DFT-r2SCAN predicts that BeHg<sub>3</sub>TeS<sub>3</sub> (R3m, No. 160) has an E<sub>f</sub> of -0.4 eV per atom.
TASK gives CsK3Te2 (P-4m2) a calculated band gap of 4.4 eV.
DFT-PBEsol gives Ag<sub>2</sub>Pb<sub>2</sub>BrCl<sub>5</sub> (Cm, No. 8) an electron effective mass of 0.66 m₀.
DFT (LDA) predicts that LiNaNb<sub>2</sub>Se<sub>6</sub> (Pmm2, No. 25) (remark: doubtful: it includes the strain energy of another functional's geometry) has an E<sub>f</sub> of -0.6 eV per atom.